{"formula": "V8Au", "sg": "I4/mmm", "case": "(001) in-plane biaxial strain of +2%", "xc": "PET-OMat-S (machine-learned potential)", "remark": "without LO-TO splitting", "highest Γ-point phonon frequency [cm⁻¹]": 304}
{"formula": "CrB-type YSi", "case": "+3% biaxial (100) strain at constant perpendicular cell length", "xc": "HSE06", "remark": "without LO-TO splitting", "highest Γ-point phonon frequency [cm⁻¹]": 301}
{"formula": "LaMoN3", "sg": "Pmc2_1", "case": "-0.8% strain applied along the [010] axis", "xc": "r2SCAN", "remark": "without LO-TO splitting", "highest Γ-point phonon frequency [cm⁻¹]": 933}
{"formula": "BaCu2SiS3Se", "sg": "P1", "xc": "PET-MAD-S 1.6 (machine-learned potential)", "remark": "without LO-TO splitting", "highest Γ-point phonon frequency [cm⁻¹]": 498}